Al₂Au₈Cu₃ in C2/m by r2SCAN -> colour CIELAB (L*) 83, colour CIELAB (a*) 0.00, colour CIELAB (b*) 7, colour CIELAB (C*) 7
TlCsSO₄ in Cmcm by r2SCAN shifted to the HSE06 gap -> onset of direct absorption at 1 per μm 4.58 eV, calculated onset above band gap 0.05 eV, onset of direct absorption at 10 per μm 5.85 eV, direct absorption at 589 nm 0.00 per μm, efficiency of an ideal solar cell 0.5 μm thick by direct absorption 0.0 %